Computed values

## ordered Sn₀.₅Ge₀.₅ [R3̄m], (0001) plane strained biaxially by -2%
GAM results
average volume per atom: 31.4 A^3/atom

## InGa₂B₂Bi₅ [R3m]
r²SCAN results
average volume per atom: 28.7 A^3/atom

## ordered SiSe₁.₅S₀.₅ [C2]
r²SCAN results
K0: 26 GPa

## LaRuSi [P4/nmm]
r2SCAN+SOC results
mean density of states in a window of roughly ±0.4 eV centred on EF: 0.653 states/eV per atom

## AlIn₃N₂PAs [P1]
PET-MAD-S 1.6 (machine-learned potential) results
remark: without LO-TO splitting
highest-frequency Γ mode without LO–TO splitting: 633 cm⁻¹

## Ti₃Mo₂Pt [P4/mmm], at 6 GPa
PBEsol results
average volume per atom: 14.9 A^3/atom

## AgCuHgSnS₄ [I4̄], (100) plane strained biaxially by +1.5%
r²SCAN results
min. optical phonon freq. at Γ (imag. as negative): 32.16 cm⁻¹

## Ti2ZnGa [I4/mmm]
PBEsol results
intrinsic resistivity at 300 K: 24.1 micro-ohm cm

## ordered Hg₀.₂₅Cd₀.₇₅Se [P4̄3m]
r2SCAN-L results
average volume per atom: 29.6 A^3/atom

## RuCo₃Ni₂ [P3m1]
LAK results
mean density of states in a window of roughly ±0.2 eV centred on EF: 0.671 states/eV per atom
spin polarisation in the vicinity of the Fermi level: -30.94 %
max. atomic spin moment ms: 1.980 μ_B

## BaAuZnGa₂ [I4̄m2]
r2SCAN+SOC results
heat of formation: -0.49 eV/atom

## Nb₂Cr₃Mo [R3̄m], (0001) plane strained biaxially by +0.5%
PET-OMat-S (machine-learned potential) results
min. optical phonon freq. at Γ (imag. as negative): 152.5 cm⁻¹

## iron diantimonide (FeSb₂) [I4/mcm], lattice parameters set to FeBi₂ values
r²SCAN results
computed E_gap: 0.00 eV
experimental value: unstrained FeSb2 (Pnnm): band gap 0.05 eV

## Ge₆SiC [P3m1]
LDA results
average volume per atom: 18.9 A^3/atom

## RhNi₂Mg₃ [P4/mmm]
PBEsol results
min. optical phonon freq. at Γ (imag. as negative): 119.4 cm⁻¹

## ScCuOSe [P4/nmm]
PET-OMat-S (machine-learned potential) results
min. optical phonon freq. at Γ (imag. as negative): 43.40 cm⁻¹